First-principles data

Calculations on MgAu₂Zn [P4/mmm] with r²SCAN yield an unscreened Drude plasma energy of 8.87 eV, a plasmonic quality factor −ε1/ε2 at 633 nm of 1.1, a solar energy absorption of an opaque layer of 17 %, a light transmittance τv of a 10 nm layer of 19 %, a bandwidth of hyperbolic dispersion of 0.00 eV and a mean imaginary part of the interband dielectric function from 800 to 2500 nm of 22.